- gaseous RuH2⁺, rearranged, cation of: ruthenium dihydride: ωB97M-V//ωB97X-D3(BJ) ground-state multiplicity 4
- diamond cubic Si in Fd-3m, Al on Si's site next to a vacancy of Si, charge -2, spin 1/2, about C2h symmetry, nucleus: Si with 3 Si at 2.35 to 2.41 Å and 1 Al at 2.70 Å, 3.62 Å from the atom with the most spin, mean of 2 alike: HSE06 (remark: rough, as it's sensitive to the k-mesh; the isotropic part lacks core polarization) ²⁹Si A-tensor principal component of least magnitude 22.0 MHz, median-magnitude eigenvalue of A(²⁹Si) 22.4 MHz, ²⁹Si HF tensor principal value A_ii (largest in magnitude) 23.7 MHz